DFT results

Nb3B2 (space group #127), biaxial ε_∥ = -1.2%, (001) plane / DFT-PBEsol / V/N 12.2 A^3/atom
SrP6 (space group #70), 1 GPa / DFT-PBEsol / maximum distance from Sr to its first-shell neighbors 3.212 Å / (V − V_0)/V_0 -2.223 %
half-Heusler YNiBi, (001)-plane biaxial strain: +2%, cell clamped out of plane / GW (G0W0 from PBE) / calculated energy band gap 0.41 eV
AgNaIn2Se4 (space group I-42m) / PET-OMat-S (machine-learned potential) / V/N 30.1 A^3/atom